Calculated properties

hexagonal Ta₅Al₃B [P6₃/mcm] / DFT-r2SCAN / interband contribution to ε_2 at 3 eV 15 / interband contribution to ε_2 at 5 eV 8.9
tetragonal Y₅Ag₄Zn [P4/mmm] / DFT-r2SCAN / interband contribution to ε_2 at 0.5 eV 66 / interband contribution to ε_2 at 0.75 eV 56 / interband contribution to ε_2 at 1 eV 25 / interband contribution to ε_2 at 1.25 eV 14 / interband contribution to ε_2 at 1.5 eV 9.0 / interband contribution to ε_2 at 2 eV 8.4
tetragonal ZrInAl [I4₁/amd] / DFT-r2SCAN / interband contribution to ε_2 at 3 eV 17 / interband contribution to ε_2 at 5 eV 12
orthorhombic Nb₂Al₃ [Fdd2] / DFT-r2SCAN / interband contribution to ε_2 at 3 eV 16 / interband contribution to ε_2 at 5 eV 12
tetragonal CaLa₃Si₈ [P-4m2] / DFT-r2SCAN / interband contribution to ε_2 at 0.5 eV 68 / interband contribution to ε_2 at 0.75 eV 35 / interband contribution to ε_2 at 1 eV 27 / interband contribution to ε_2 at 1.25 eV 25 / interband contribution to ε_2 at 1.5 eV 23 / interband contribution to ε_2 at 2 eV 18
orthorhombic Ca₂CuNiN₂ [Pmmm] / DFT-r2SCAN / interband contribution to ε_2 at 3 eV 6.1 / interband contribution to ε_2 at 5 eV 5.0
Pd8AuTe2 [C2/m] / DFT-r2SCAN / interband contribution to ε_2 at 0.5 eV 85 / interband contribution to ε_2 at 0.75 eV 56 / interband contribution to ε_2 at 1 eV 42 / interband contribution to ε_2 at 1.25 eV 34 / interband contribution to ε_2 at 1.5 eV 29 / interband contribution to ε_2 at 2 eV 19
monoclinic Ag₅Au₄Zn₂ [P2/m] / DFT-r2SCAN / interband contribution to ε_2 at 0.5 eV 119 / interband contribution to ε_2 at 0.75 eV 58 / interband contribution to ε_2 at 1 eV 35 / interband contribution to ε_2 at 1.25 eV 21 / interband contribution to ε_2 at 1.5 eV 14 / interband contribution to ε_2 at 2 eV 8.3
tetragonal CaPdAuGe [P4/nmm] / DFT-r2SCAN / interband contribution to ε_2 at 3 eV 8.7 / interband contribution to ε_2 at 5 eV 5.6
TaO [Pm-3m] / DFT-r2SCAN / interband contribution to ε_2 at 0.5 eV 7.9 / interband contribution to ε_2 at 0.75 eV 15 / interband contribution to ε_2 at 1 eV 28 / interband contribution to ε_2 at 1.25 eV 18 / interband contribution to ε_2 at 1.5 eV 13 / interband contribution to ε_2 at 2 eV 18
CoRuZnSn [F-43m] / DFT-r2SCAN / interband contribution to ε_2 at 0.5 eV 24 / interband contribution to ε_2 at 0.75 eV 34 / interband contribution to ε_2 at 1 eV 28 / interband contribution to ε_2 at 1.25 eV 36 / interband contribution to ε_2 at 1.5 eV 28 / interband contribution to ε_2 at 2 eV 16
Ti5NbIr6 [Immm] / DFT-r2SCAN / interband contribution to ε_2 at 3 eV 25 / interband contribution to ε_2 at 5 eV 15